First-principles data

At the r²SCAN+U level, Ta2WO6 (P4_2/mnm) shows a me* (DOS) of 1.7 m0, a NC (300 K) of 5.3e+19 cm⁻³, a gap to the next-higher conduction band in the same spin channel of 0.56 eV, a hole effective mass of 1.4 m0, a valence band DOS mass of 6.1 m0 and a hole effective density of states (Nv) at room temperature of 3.8e+20 cm⁻³.